Compound & Space group & System & Method & Remark & a$_{iso}$ for calcium-43 [MHz] & Anisotropic ⁴³Ca hyperfine constant b (A∥ = a + 2b) [MHz] \\
\hline
wurtzite GaN & P6$_3$mc & Ca-F pair (CaGa–FN), charge 0, spin 1/2, about C1 symmetry, nucleus: Ca with 1 F at 2.18 Å and 3 N at 2.21 to 2.24 Å, part of the defect, 3.12 Å from the atom with the most spin & DD-PBE0 on HSE06 geometries & this charge is never the stable one; the isotropic part lacks core polarization & -24.5 & -3.15 \\